WOF3 on the Si-terminated tetragonal WSi2(112) surface at an initial O coverage of 12.9 atoms/nm², 1.24 nm² of surface per periodic cell by RPBE//rev-vdW-DF2 (remark: the same calculation in rev-vdW-DF2 missed its lab check on clean surfaces; the surface itself rearranges; the layer rearranges into a higher form than its reference, and a lower one may exist; an adsorbed state may be short-lived; may include a further rebuilding of the surface) -> coverage-induced change in adsorption energy from the clean surface (positive if weaker) 2.20 eV
Si2N2O, N knock-on, 200-atom sinoite supercell with a > b > c at 0 K, struck atom 3-fold coordinated by Si, momentum along [0.71 -0.33 1], at 32° to the direction of a bonded atom, initial line of flight passing 0.9 Å from the Si atom 1.4 Å ahead by r2SCAN molecular dynamics -> maximum PKA displacement at a recoil energy of 11.9 eV 1.19 Å, maximum PKA displacement at a recoil energy of 14.3 eV 1.45 Å, maximum PKA displacement at a recoil energy of 17.2 eV 1.86 Å, maximum PKA displacement at a recoil energy of 20.6 eV 3.16 Å, maximum PKA displacement at a recoil energy of 24.8 eV 3.91 Å, maximum PKA displacement at a recoil energy of 27.1 eV 4.72 Å
solid Co(tmeda)(C3H9SSi)2 (C3H9SSi has SMILES C[Si](C)(C)[S-]), molecular crystal, space group C2/c, 6 formula units per primitive cell by PBE0-D4//rev-vdW-DF2 (remark: the same calculation in rev-vdW-DF2 missed its lab check on differences between like compounds) -> electronic sublimation energy (no vibrational corrections) 129.4 kJ mol⁻¹, approximate solid-to-gas enthalpy change at 298 K (static energy change − 2RT) 124.4 kJ mol⁻¹, D4 dispersion contribution to the static sublimation energy 122.5 kJ mol⁻¹
gas-phase dissociative electron attachment e⁻ + TiH(vinyl)3 → TiH(vinyl)2⁻ (rearranged) + C2H3 by PBE0-D3(BJ)//ωB97X-D3(BJ) (remark: not checked against measurements) -> thermochemical reaction threshold ΔE(0 K) 2.14 eV
metathesis reaction CuCl + Ga(CH3)3 → Cu(CH3) + Ga(CH3)2Cl in the gas phase by collision-limit rate theory on CCSD(T)//ωB97X-D3(BJ) (remark: not checked against measurements; no saddle was found, and the real rate may be far lower; the pair may be trapped as a complex) -> upper-bound log₁₀[k∞(100 °C)/(cm³ molec⁻¹ s⁻¹)] -9.5, upper-bound log₁₀[k∞(200 °C)/(cm³ molec⁻¹ s⁻¹)] -9.5, upper-bound log₁₀[k∞(300 °C)/(cm³ molec⁻¹ s⁻¹)] -9.5, upper-bound log₁₀[k∞(400 °C)/(cm³ molec⁻¹ s⁻¹)] -9.5
zinc-blende SiC, point defect Mn_i, charge state +2, 5 unpaired electrons, free-carrier scattering neglected by HSE06 (partly with r2SCAN force constants) + T-matrix and Boltzmann transport (remark: the same calculation in r2SCAN missed its lab check on dopants that give free carriers; the defect's scattering is probably a little low; leaves out scattering by the defect's spin or reorientation; may not be converged in the phonon mesh) -> threshold defect concentration (10% decrease in lattice thermal conductivity κ_lat, 300 K) 3.6e+18 cm^-3, threshold defect concentration (50% decrease in lattice thermal conductivity κ_lat, 300 K) 5.9e+19 cm^-3
a-W45Si30C25, quenched from the melt by DFT (PBEsol) (remark: some light atoms bonded to each other; not fully relaxed; a learned potential made the glass) -> typical spacing between each carbon atom and the closest other carbon atom 2.77 Å, typical distance from C to its nearest Si neighbor 2.19 Å, typical distance from C to its nearest W neighbor 2.07 Å, typical spacing between each silicon atom and the closest other silicon atom 2.49 Å, typical distance from Si to its nearest W neighbor 2.51 Å, typical spacing between each tungsten atom and the closest other tungsten atom 2.77 Å
hafnon (HfSiO4), V_O-Ti_Hf pair, charge -1, spin 1/2, about Cs symmetry, nucleus: Si with 3 O at 1.68 to 1.69 Å, 3.37 Å from the atom with the most spin by HSE06 hybrid DFT -> atomic spin population (Voronoi partitioning) -0.013 electrons, spin-up minus spin-down s occupation in the atom's PAW sphere -0.004 electrons, atomic p spin population ρp (PAW sphere) -0.004 electrons
a-InGaZnO (In:Ga:Zn = 2:1:2), O atom (neighbours Ga at 1.81 Å (which has 4 O), Zn at 2.01 Å (3 O), In at 2.43 Å (6 O), In at 2.51 Å (6 O); 3.15 Å from the defect) at an O vacancy (charge 0; the missing O was bonded to 3 In and 1 Zn; nearest metals In at 1.7 Å, Zn at 1.8 Å, In at 2.1 Å, In at 2.6 Å and Zn at 3.5 Å) by r2SCAN meta-GGA (remark: not checked against measurements; a learned potential made the glass; with the core hole its sign may differ) -> initial-state O 1s core-level binding energy shift relative to the O average in the defect-free film 0.25 eV, change in the atom's initial-state O 1s binding energy on introducing the defect 0.72 eV
interstitial O near the interface of amorphous HfO2 on amorphous InGaZn4O7, 1.6 Å into the amorphous HfO2 from interface 2, bonded to 1 O at charge +2, bonded to 1 Hf + 1 In + 2 Zn at charge -2, Fermi level at the VBM of amorphous InGaZn4O7, against O2 molecules by r2SCAN meta-GGA (remark: one site in one model; not checked against measurements) -> formation energy for a defect charge of 0 0.80 eV
Ta2Si (I4/mcm), self-supporting film (orientation (100), thickness 0.41 nm), 4 atomic layers, symmetric Si termination by RPBE on rescaled r2SCAN geometries (remark: not checked against measurements) -> energy per atom relative to the bulk crystal at 0 K (excess atoms referenced to diamond-structure Si) 1.004 eV atom⁻¹, excess energy per unit nominal surface area at 0 K with diamond-structure silicon as the reference for surplus atoms 2.03 J/m^2
(0001) LaF3 surface, reaction La(SCH3)2* + F* + CH3SH(g) → La(SCH3)3* + HF(g) at a top La atom (originally bonded to 9 F), simulation cell with a 1.33 nm² cross-section parallel to the surface by rev-vdW-DF2//r2SCAN+rVV10 (remark: not checked against measurements) -> reaction energy of the ligand's uptake 0.79 eV
thermal ALD of NiSi2 on Si-terminated NiSi2(111) from Ni(CO)4, then SiH3Cl, doses: 10 Pa for 2 s then 100 Pa for 10 s, with 5 s purges by a mean-field microkinetic model on rev-vdW-DF2 (worse than guessing on published processes) (remark: this model missed its lab check; growth from the precursor alone may be false; the model has no sink for the precursor's carbon, so any that stays limits growth; no sign that the precursor is stable; some by-products' volatility is assumed; saturation is unsure, as dense layers rebuild the surface; rests on which adsorbates are assumed to crowd each other) -> highest temperature of the ALD window, scanned from 50 to 400 °C 275 °C
a-HfO2/a-InGa3Zn2O8 stack, O atom (bonded to 1 H at 0.96 Å, 1 Zn at 1.99 Å, 1 In at 2.17 Å and 1 Hf at 2.36 Å; bonded to the added H; 0.1 Å into the amorphous InGa3Zn2O8 from the interface) at a Ga vacancy with added 2 H (charge +2; spin moment 1 μB; 2.3 Å into the amorphous InGa3Zn2O8 from the interface) in a stack by r2SCAN ΔSCF on HSE06 geometries (remark: atoms' shifts narrowly missed their lab check; one small model of the interface; the mean of any spin-split line; includes a wider rearrangement of the stack; an unsure alignment; atoms move off their sites; the passivant doesn't stay bonded at the defect) -> O 1s chemical shift relative to the same atom in the absence of the defect 2.36 eV
zinc-blende ZnSe, point defect Si_Zn, defect charge +2, concentration 1e20 cm⁻³, carrier-phonon scattering not included by PBEsol (partly with r2SCAN force constants) + T-matrix and Boltzmann transport (remark: the same calculation in r2SCAN missed its lab check on dopants that give free carriers; the defect's scattering is probably a little low) -> 300 K lattice thermal conductivity with phonon MFPs boundary-limited to 20 nm 3.12 W/(m·K), 300 K lattice thermal conductivity with phonon MFPs boundary-limited to 100 nm 5.97 W/(m·K), 300 K lattice thermal conductivity with phonon MFPs boundary-limited to 1000 nm 10.6 W/(m·K)
α-cristobalite SiO2(101) surface with 4.9 single silanol groups per nm², band of the Si-O stretch of OH bonded to Hf and Si (one mode per cell) at the reacting site after the step O-H* + Hf(OEt)4 → O-Hf(OEt)3* + EtOH, cell covering 1.6 square nanometres by DFT (PBEsol) (remark: such values missed their lab check in r2SCAN+rVV10; the product may have lower forms) -> ω_harm 869 cm⁻¹
F-terminated α-Al2O3(0001) (15.3 F/nm²), ligand transfer F* + TaCl5 → Cl* + TaFCl4, which hands Cl to a top Al atom (originally bonded to 3 O and 3 F), simulation cell with a 1.37 nm² cross-section parallel to the surface by rev-vdW-DF2//r2SCAN+rVV10 (remark: not checked against measurements; a surface atom is also pulled from its site; the product has a lower form) -> energy change of reaction, separated reactants to products after desorption 2.23 eV, energy to desorb the gaseous product 0.58 eV
solid C10H14GeN2 (SMILES CC(C)(C)[N]1[Ge][NH]c2ccccc21), crystal of discrete molecules packed in P-1, 16 f.u. in the primitive cell by r2SCAN-D4//rev-vdW-DF2 (remark: the same calculation in rev-vdW-DF2 missed its lab check on differences between like compounds) -> electronic sublimation energy (no vibrational corrections) 97.4 kJ mol⁻¹, approximate solid-to-gas enthalpy change at 298 K (static energy change − 2RT) 92.5 kJ mol⁻¹, D4 dispersion contribution to the static sublimation energy 57.9 kJ mol⁻¹
bare Cu(100), band of the rock of CH3 bonded to Si (the higher in wavenumber of 2 such; 3 modes per cell) at the reacting site after the step SiMe3(NMe2) → SiMe3* + NMe2*, 1.0 nm² cell by r2SCAN+rVV10 (remark: such values missed their lab check in r2SCAN+rVV10; the product may have lower forms) -> harmonic band position averaged over modes with intensities as weights 825 cm⁻¹, harmonic wavenumber ν̃ of the deuterated analogue (D instead of H) 667 cm⁻¹
amorphous In-Ga oxide (In:Ga = 2:1), O atom (bonded to 2 In and 1 Ga; 3.48 Å from the defect) at interstitial H (charge +1; as a hydroxyl; nearest metals In at 2.6 Å, In at 2.8 Å, In at 2.8 Å, Ga at 3.3 Å and In at 3.6 Å) by LAK on r2SCAN geometries (remark: such values missed their lab check; a learned potential made the glass) -> nuclear quadrupole coupling constant C_Q of ¹⁷O 4.63 MHz
gas-phase protolysis Ru(MeCp)2 + HI → Ru(MeCp)I + MeCpH, MeCpH: 1-methylcyclopentadiene by ωB97X-D3(BJ) -> reacting Ru-C bond length in reactant 1 2.16 Å, Mayer bond order of the first reactant's reacting ruthenium–carbon bond 2.42, net charge on the Ru atom in reactant 1 by Hirshfeld partitioning 0.30 e, d(H–I) of the reacting bond in the second reactant 1.61 Å, Mayer bond order (MBO) of the reactive H–I bond in the second reactant 0.99
the first transition state in the aqueous cleavage of the Sc-O bond of Sc(OH)F(H2O)-OSc(OH)2(H2O) (a cluster model of Sc2O3) by H3PO4, 3 further explicit waters, etchant at 1 mol/L, a path on which the metal first binds the new group; at this point: Sc-O forms by B3LYP-D4/C-PCM -> imag. freq. (abs. value) 64 cm⁻¹
the aqueous reaction HCl + Ti(OH)3(OTiF2(OH)) → TiF2Cl(OH) + Ti(OH)4, undissociated molecules at 1 mol/L in pure water, no explicit solvent by LC-ωPBE-D3(BJ)/SMD//B3LYP-D4 (remark: checked against only a few measurements) -> free-energy change ΔG from reactants to products at 25 °C 2.6 kJ mol⁻¹
reaction CH3OH* → CH3* + OH* on Rh(111) precovered with 1.9 (Cp) per nm², 1.57 nm² of surface per periodic cell by harmonic transition-state theory on r2SCAN+rVV10//rev-vdW-DF2 (remark: the same calculation in rev-vdW-DF2 missed its lab check on clean surfaces' barriers; a lower path, on which other bonds change too, may exist; the slab's lower magnetic state isn't used) -> log10 of the forward rate coefficient in s⁻¹ at 200 °C -8.7, log10 of the forward rate coefficient in s⁻¹ at 300 °C -5.1, log10 of the forward rate coefficient in s⁻¹ at 400 °C -2.5, log10 kb (s⁻¹ per site, unit coverages) at 300 °C -8.0, log10 of the reactive uptake coefficient at 300 °C, excluding site blocking by the layer -15.1